Calculated properties

Si–H bond breaking by F⁻ attack on Si(GeH3)3-H in water (cluster model for SiGe), 3 added explicit waters, c(etchant) = 1 mol/L, along the associative path
functional: LC-ωPBE-D3(BJ)/SMD//B3LYP-D4
remark: this method missed its lab check; the change with temperature is unreliable
log10 of the Eyring rate per bond in s⁻¹ (80 °C, 1 mol/L of etchant): -8.5